First-principles data

Calculations on CsRbVS₃ [#12] with r²SCAN+rVV10 yield an RMS atomic displacement (Cs, a axis, 298 K) of 0.156 Å, an rms displacement of Cs along the b axis at 298 K of 0.157 Å, a Cs c-axis RMS displacement at 298 K of 0.159 Å, an RMS atomic displacement (Rb, a axis, 298 K) of 0.150 Å, an rms displacement of Rb along the b axis at 298 K of 0.170 Å and a Rb c-axis RMS displacement at 298 K of 0.149 Å. With r²SCAN+U, we obtain for MoSiP3O11 [R-3c] an O c-axis RMS displacement at 298 K of 0.104 Å and a u_rms of O perpendicular to c at 298 K of 0.102 Å. With DFT-r2SCAN, we obtain for ScTe [#194] a Sc c-axis RMS displacement at 298 K of 0.095 Å, a u_rms of Sc perpendicular to c at 298 K of 0.114 Å, a Te c-axis RMS displacement at 298 K of 0.096 Å and a u_rms of Te perpendicular to c at 298 K of 0.088 Å. Calculations on LiMnVF6 [P321] with r²SCAN+U yield a F c-axis RMS displacement at 298 K of 0.108 Å and a u_rms of F perpendicular to c at 298 K of 0.105 Å. Calculations on Gd₆WO₁₂ [#148] with DFT-r2SCAN yield a Gd c-axis RMS displacement at 298 K of 0.066 Å, a u_rms of Gd perpendicular to c at 298 K of 0.069 Å, a W c-axis RMS displacement at 298 K of 0.057 Å, a u_rms of W perpendicular to c at 298 K of 0.057 Å, an O c-axis RMS displacement at 298 K of 0.079 Å and a u_rms of O perpendicular to c at 298 K of 0.082 Å. With DFT-r2SCAN, we obtain for Cs₂S₂O₃·H₂O [#12] an RMS atomic displacement (Cs, a axis, 298 K) of 0.158 Å, an rms displacement of Cs along the b axis at 298 K of 0.153 Å, a Cs c-axis RMS displacement at 298 K of 0.168 Å, an RMS atomic displacement (H, a axis, 298 K) of 0.212 Å, an rms displacement of H along the b axis at 298 K of 0.216 Å and a H c-axis RMS displacement at 298 K of 0.255 Å. Calculations on κ-Zr₉Mo₄Fe with DFT-r2SCAN yield a Zr c-axis RMS displacement at 298 K of 0.087 Å, a u_rms of Zr perpendicular to c at 298 K of 0.083 Å, a Mo c-axis RMS displacement at 298 K of 0.074 Å, a u_rms of Mo perpendicular to c at 298 K of 0.074 Å, a Fe c-axis RMS displacement at 298 K of 0.082 Å and a u_rms of Fe perpendicular to c at 298 K of 0.091 Å. With DFT-r2SCAN, we obtain for monazite-type CaSeO4 [P21/c] an RMS atomic displacement (O, a axis, 298 K) of 0.112 Å, an rms displacement of O along the b axis at 298 K of 0.117 Å and an O c-axis RMS displacement at 298 K of 0.111 Å. Calculations on MgRhF₆ [#148] with DFT-r2SCAN yield a Mg c-axis RMS displacement at 298 K of 0.091 Å, a u_rms of Mg perpendicular to c at 298 K of 0.098 Å, a Rh c-axis RMS displacement at 298 K of 0.078 Å, a u_rms of Rh perpendicular to c at 298 K of 0.083 Å, a F c-axis RMS displacement at 298 K of 0.116 Å and a u_rms of F perpendicular to c at 298 K of 0.114 Å. Calculations on NiMn₂Ti₃(PO₄)₆ [#146] with r²SCAN+U yield a Ni c-axis RMS displacement at 298 K of 0.068 Å, a u_rms of Ni perpendicular to c at 298 K of 0.075 Å, a Mn c-axis RMS displacement at 298 K of 0.069 Å, a u_rms of Mn perpendicular to c at 298 K of 0.111 Å, a Ti c-axis RMS displacement at 298 K of 0.061 Å and a u_rms of Ti perpendicular to c at 298 K of 0.068 Å. With DFT-r2SCAN, we obtain for Cd2B2O5 [P-1] an RMS atomic displacement (Cd, a axis, 298 K) of 0.088 Å, an rms displacement of Cd along the b axis at 298 K of 0.098 Å, a Cd c-axis RMS displacement at 298 K of 0.092 Å, an RMS atomic displacement (B, a axis, 298 K) of 0.095 Å, an rms displacement of B along the b axis at 298 K of 0.085 Å and a B c-axis RMS displacement at 298 K of 0.089 Å. With DFT-r2SCAN, we obtain for SrZr₄(AsO₄)₆ [#148] an O c-axis RMS displacement at 298 K of 0.136 Å and a u_rms of O perpendicular to c at 298 K of 0.128 Å. Calculations on CsSb(PO₄)₂ [#147] with DFT-r2SCAN yield a Cs c-axis RMS displacement at 298 K of 0.161 Å, a u_rms of Cs perpendicular to c at 298 K of 0.136 Å, a Sb c-axis RMS displacement at 298 K of 0.097 Å, a u_rms of Sb perpendicular to c at 298 K of 0.065 Å, a P c-axis RMS displacement at 298 K of 0.090 Å and a u_rms of P perpendicular to c at 298 K of 0.076 Å. Calculations on K2ZnSi2O6 [C2221] with DFT-r2SCAN yield an RMS atomic displacement (Si, a axis, 298 K) of 0.090 Å, an rms displacement of Si along the b axis at 298 K of 0.082 Å, a Si c-axis RMS displacement at 298 K of 0.073 Å, an RMS atomic displacement (O, a axis, 298 K) of 0.113 Å, an rms displacement of O along the b axis at 298 K of 0.108 Å and an O c-axis RMS displacement at 298 K of 0.105 Å. Calculations on Ca₃VN₃ [#63] with DFT-r2SCAN yield an RMS atomic displacement (N, a axis, 298 K) of 0.082 Å, an rms displacement of N along the b axis at 298 K of 0.085 Å and a N c-axis RMS displacement at 298 K of 0.091 Å. Calculations on Sr₃P₄O₁₃ [#2] with DFT-r2SCAN yield an RMS atomic displacement (Sr, a axis, 298 K) of 0.089 Å, an rms displacement of Sr along the b axis at 298 K of 0.102 Å, a Sr c-axis RMS displacement at 298 K of 0.097 Å, an RMS atomic displacement (P, a axis, 298 K) of 0.079 Å, an rms displacement of P along the b axis at 298 K of 0.083 Å and a P c-axis RMS displacement at 298 K of 0.083 Å. Calculations on Co₂O₃ [#61] with r²SCAN+U yield an RMS atomic displacement (Co, a axis, 298 K) of 0.043 Å, an rms displacement of Co along the b axis at 298 K of 0.044 Å, a Co c-axis RMS displacement at 298 K of 0.044 Å, an RMS atomic displacement (O, a axis, 298 K) of 0.054 Å, an rms displacement of O along the b axis at 298 K of 0.055 Å and an O c-axis RMS displacement at 298 K of 0.055 Å. Calculations on Ag₃InGa₂Se₆ [#82] with r²SCAN+rVV10 yield an Ag c-axis RMS displacement at 298 K of 0.198 Å, a u_rms of Ag perpendicular to c at 298 K of 0.200 Å, an In c-axis RMS displacement at 298 K of 0.130 Å, a u_rms of In perpendicular to c at 298 K of 0.134 Å, a Ga c-axis RMS displacement at 298 K of 0.123 Å and a u_rms of Ga perpendicular to c at 298 K of 0.122 Å. Calculations on Ca₂NiTeO₆ [#14] with r²SCAN+U yield an RMS atomic displacement (Ca, a axis, 298 K) of 0.080 Å, an rms displacement of Ca along the b axis at 298 K of 0.078 Å, a Ca c-axis RMS displacement at 298 K of 0.082 Å, an RMS atomic displacement (Ni, a axis, 298 K) of 0.068 Å, an rms displacement of Ni along the b axis at 298 K of 0.067 Å and a Ni c-axis RMS displacement at 298 K of 0.066 Å. With DFT-r2SCAN, we obtain for La₃FeSiS₇ [#173] a La c-axis RMS displacement at 298 K of 0.097 Å, a u_rms of La perpendicular to c at 298 K of 0.088 Å, a Fe c-axis RMS displacement at 298 K of 0.109 Å, a u_rms of Fe perpendicular to c at 298 K of 0.165 Å, a Si c-axis RMS displacement at 298 K of 0.078 Å and a u_rms of Si perpendicular to c at 298 K of 0.089 Å. Calculations on CdPt₃O₆ [#65] with DFT-r2SCAN yield an RMS atomic displacement (O, a axis, 298 K) of 0.064 Å, an rms displacement of O along the b axis at 298 K of 0.065 Å and an O c-axis RMS displacement at 298 K of 0.071 Å. With DFT-r2SCAN, we obtain for 6H-perovskite Ba₃LuRu₂O₉ an O c-axis RMS displacement at 298 K of 0.091 Å and a u_rms of O perpendicular to c at 298 K of 0.093 Å. Calculations on w-AlN with DFT-r2SCAN yield an Al c-axis RMS displacement at 298 K of 0.057 Å, a u_rms of Al perpendicular to c at 298 K of 0.054 Å, a N c-axis RMS displacement at 298 K of 0.059 Å and a u_rms of N perpendicular to c at 298 K of 0.057 Å. With r²SCAN+rVV10, we obtain for YAsTe [Pnma] an RMS atomic displacement (Y, a axis, 298 K) of 0.078 Å, an rms displacement of Y along the b axis at 298 K of 0.076 Å, an Y c-axis RMS displacement at 298 K of 0.083 Å, an RMS atomic displacement (As, a axis, 298 K) of 0.088 Å, an rms displacement of As along the b axis at 298 K of 0.083 Å and an As c-axis RMS displacement at 298 K of 0.079 Å.